Calculated properties

Formula	Symmetry	Case	Method	Remark	Result
cyclo[CH2CHCHCHCH2CHCHCH]* → cyclo[CH2CHCHCHCHCHCHCH]* + H* on Al-terminated θ-CuAl2(001)	-	-	harmonic transition-state theory on rev-vdW-DF2	this method missed its lab check on barriers	log10 of the forward rate constant in s⁻¹ at 200 °C 3.0; log10 of the forward rate constant in s⁻¹ at 300 °C 4.9; log10 of the forward rate constant in s⁻¹ at 400 °C 6.2; log10 of the reverse rate coefficient in s⁻¹ per surface site at 300 °C, for unit coverages of the reacting species 6.9
Ru(C3H4N2)2(H2O)4³⁺ (aq)	-	octahedral, doublet, ligand bound by 2 ring N, protonated at ring N ×2; ligand, in any protonation state: pyrazole	ωB97M-V/SMD//B3LYP-D4 with no outer waters	-	net atomic charge of ruthenium from intrinsic atomic orbitals 1.32 e; mean intrinsic atomic orbital charge per pyrazole ligand 0.39 e; IAO group charge averaged over the water ligands 0.22 e; most positive H atomic charge (IAO) 0.451 e; spin population at the Ru center 0.88
the gas-phase protolysis Mo(CH2CHCH2)Cp(CO)2 + HI → Mo(CH2CHCH2)I(CO)2 + CpH	-	-	PBE0-D3(BJ)//ωB97X-D3(BJ)	the same calculation in ωB97M-V missed its lab check on transition metals' reaction enthalpies	enthalpy change of the reaction at 298 K 94.7 kJ/mol
α-quartz SiO2	P3221	complex formed by a hydrogen interstitial and hafnium at the silicon position, total magnetic moment 1 μB for q = 0 and 0 μB for q = -1, metastable configuration at q = -1	HSE06 hybrid DFT	one charge is never the lowest (negative U); one vibration describes it poorly; from an extrapolated curve; such barriers missed their lab check, and real ones can be far lower	classical barrier for hole capture at charge state -1 (configuration-coordinate diagram) 2.02 eV
amorphous multicomponent oxide with In, Ga and Zn cations in a mole ratio of 2:3:1	-	O atom (bonded to 2 In and 1 Ga; 3.27 Å from the defect) at interstitial H (charge +1; as a hydroxyl; nearest metals Ga at 2.4 Å, Ga at 2.5 Å, Ga at 2.8 Å, Ga at 2.8 Å and In at 3.2 Å)	LAK on r2SCAN geometries	such values missed their lab check; a learned potential made the glass	¹⁷O quadrupole coupling constant (C_Q) 4.97 MHz
an isolated pair of neutral Si and Ga atoms	-	lowest electronic state found, classical scattering by the repulsive part of the potential, Ga striking Si at rest, by laboratory energy	scalar-relativistic r2SCAN	not checked against measurements	nuclear stopping cross-section Sn(E) at E = 348 eV 437 eV Å²; nuclear stopping cross-section Sn(E) at E = 1045 eV 770 eV Å²; nuclear stopping cross-section Sn(E) at E = 3483 eV 1310 eV Å²; nuclear stopping cross-section Sn(E) at E = 10448 eV 1820 eV Å²
amorphous In-Ga-Zn oxide (In:Ga:Zn = 5:1:3)	-	In atom (bonded to 7 O; to 6 O without the defect; 3.91 Å from the defect) at an O vacancy holding one H (charge -1; as H on metal; the missing O was bonded to 3 In and 1 Zn; nearest metals In at 1.7 Å, Zn at 2.1 Å, In at 2.5 Å, In at 2.6 Å and In at 3.4 Å)	HSE06 on r2SCAN geometries	such values missed their lab check, which had only other elements; a learned potential made the glass; it may ionize in a larger cell; metals trap two of the electrons, and in HSE06 such forms are almost never as stable as charge +1	C_Q (e²qQ/h) of ¹¹⁵In 155 MHz
Mn + Br system (two neutral atoms in free space)	-	putative electronic ground state	scalar-relativistic r2SCAN	-	ΔE from the lowest to the next-lowest electronic configuration found at R = 1.3 Å 0.70 eV; ΔE from the lowest to the next-lowest electronic configuration found at R = 1.8 Å 0.20 eV; ΔE from the lowest to the next-lowest electronic configuration found at R = 2 Å 0.36 eV
gas-phase reaction Al(CH3O)Cl2 → Al(CH3O)Cl + Cl	-	-	rev-vdW-DF2//PBE0-D3(BJ)	not checked against measurements	reaction enthalpy ΔrH at T = 298 K 467.6 kJ/mol
β-Si3N4(0001) with 6.0 NH2 and 6.0 NH per nm²	-	etch step (*N)2(*NH)Si(OH) + HCOOH(g) → (*N)(*NH)Si(OCHO)(OH) + *NH (HCOOH breaking the Si-N back bond (to *N)), 1.50 nm² cell	r2SCAN+rVV10	-	calculated thin-slab bandgap (before the etch step, surface states included) 3.91 eV; calculated thin-slab band gap including surface states with the products adsorbed 3.53 eV
(11-20) 180° domain wall in wurtzite AlN	-	armchair inversion domain wall, biaxial strain of +4% normal to the polar axis	r2SCAN+rVV10	not checked against measurements; small changes of the gap are unreliable	calculated E_gap (of a single domain, on the supercell's k-mesh) 4.06 eV; calculated E_gap (with the walls, on the supercell's k-mesh) 3.95 eV; valence-band offset relative to a single domain 0.07 eV; Ec − Ec(single domain) -0.03 eV
gas-phase dissociation ZrMe4 → ZrMe3 + CH3	-	-	PBE0-D3(BJ)//ωB97X-D3(BJ)	not checked against measurements	ΔE_diss(0 K) 3.12 eV
amorphous In-Ga-Zn oxide (In:Ga:Zn = 1:1:4)	-	O atom (bonded to 1 In, 1 Ga and 1 Zn; 2.76 Å from the defect) at interstitial H (charge -1; as a hydroxyl; nearest metals In at 2.4 Å, Zn at 2.5 Å, In at 2.6 Å, Zn at 2.6 Å and Ga at 3.5 Å)	r2SCAN meta-GGA	not checked against measurements; a learned potential made the glass; it may ionize in a larger cell; metals trap two of the electrons, and in HSE06 such forms are almost never as stable as charge +1; without the cell's charged background, about 0.2 eV higher per unit of positive charge; with the core hole its sign may differ	initial-state O 1s core-level binding energy shift relative to the O average in the defect-free film 0.05 eV; change in the atom's initial-state O 1s binding energy on introducing the defect 0.01 eV
the gas-phase reaction RhH(PF3)4 → RhH(PF3)3 + PF3	-	-	a collision-limit estimate on ωB97M(2)//PBE0-D3(BJ) with Lindemann falloff	not checked against measurements	log10(k_max / s⁻¹) at 300 °C in 100 Pa N2, with k_max an upper bound on the rate constant 6.4
the reaction Al(CH3)3* + WCl5* → Al(CH3)3Cl* + WCl4* on W(110)	-	-	harmonic transition-state theory on optB88-vdW//rev-vdW-DF2	the same calculation in rev-vdW-DF2 missed its lab check on barriers; a bond is so stretched that an adsorbate may be little more than its pieces; only an estimate, as no saddle converged	log10 of the reverse rate coefficient in s⁻¹ per surface site at 300 °C, for unit coverages of the reacting species 3.4
wurtzite GaN	P63mc	complex formed by a fluorine interstitial and phosphorus at the nitrogen position, defect charge of +3	r2SCAN meta-GGA	such values missed their lab check	initial-state chemical shift of the nitrogen 1s binding energy for one atom 2.2 Å from the centre of the defect, referenced to the perfect lattice 2.22 eV; initial-state chemical shift of the nitrogen 1s binding energy for one atom 2.9 Å from the centre of the defect, referenced to the perfect lattice 1.51 eV; initial-state chemical shift of the nitrogen 1s binding energy for one atom 3.0 Å from the centre of the defect, referenced to the perfect lattice 0.94 eV; initial-state chemical shift of the nitrogen 1s binding energy for one atom 3.3 Å from the centre of the defect, referenced to the perfect lattice 1.19 eV; initial-state chemical shift of the nitrogen 1s binding energy for one atom 3.4 Å from the centre of the defect, referenced to the perfect lattice 1.00 eV; initial-state chemical shift of the nitrogen 1s binding energy for one atom 3.6 Å from the centre of the defect, referenced to the perfect lattice 1.21 eV
gaseous GaMe2(NMe2)	-	name: (dimethylamido)dimethylgallium	r2SCAN-D4//ωB97X-D3(BJ)	not checked against measurements	AIE 7.24 eV
Si(100)-(2×1) with the dangling bond of each dimer atom saturated by H	-	band of the antisymmetric deformation of CH3 bonded to C (mixed with the scissor of CH2 bonded to C and N; antisymmetric deformation of CH3 bonded to N; 7 modes per cell) at the reacting site after the step Si-H* + Hf(NEtMe)4 → Si-Hf(NEtMe)3* + HNEtMe, slab model with a cell area of 1.2 nm²	r2SCAN+rVV10	not checked against measurements; this method's intensities are noisy on Si and Ge, and weak ones by twofold or more; the product may have lower forms	surface-normal component of the infrared intensity per cell 1.2 km/mol
monoclinic P21/c Hf0.5Zr0.5O2 co-doped with Al (12.5%) and Nb (12.5%) on the cation sublattice	-	fully relaxed, single Hf12Zr12Al4Nb4O64 SQS	DFT-LDA	not checked against measurements	relative energy with respect to the ferroelectric Pca2_1 phase -53.7 meV per formula unit
product complex of the gas-phase reaction Hf(CH3O)(MeCp)2(CH3) + cyclo[NHSiH2NHSiH2] → Hf(cyclo[NSiH2NHSiH2])(MeCp)2(CH3) + CH3OH	-	singlet; second reactant: a molecular model of a silazane ring of two Si; surface modeled: silicon nitride	PW6B95-D3(BJ)//ωB97X-D3(BJ)	not checked against measurements; a structure keeps a stray imaginary mode	enthalpy relative to the separated reactants at 298 K -3.6 kJ/mol
KTaO3 with the perovskite structure	-	stress-free, space group Pm-3m, pseudocubic axes a ≤ b ≤ c, single domain at 0 K and fixed strain	r2SCAN+rVV10 with PBEsol's Born charges and ε∞	this method missed its lab check; the soft mode is very sensitive to the pseudopotentials	static dielectric constant ε0 in the a direction 218; static relative permittivity along the b axis 228; static dielectric constant along c 228
bare (0001) face of alpha-phase Al2O3	-	reaction Al* + TiCl4(g) → [1 Ti in Al's place, with 1 Cl adsorbed]* + AlCl3(g) at a top Al atom (originally bonded to 3 O), in-plane supercell area: 1.37 nm2	r2SCAN+rVV10	not checked against measurements	calculated reaction energy of the conversion reaction -0.71 eV
gas-phase dissociation WOCl4(NCMe) → WOCl4 + MeCN	-	NCMe: acetonitrile	ωB97M-V//ωB97X-D3(BJ)	not checked against measurements	ΔE_diss(0 K) 0.70 eV
an adlayer of AlF on Rh(211)	-	1.07 nm² cell	rev-vdW-DF2	not checked against measurements; the surface itself rearranges	average E_ads at 16.9 adsorbates/nm², negative for exothermic adsorption -3.30 eV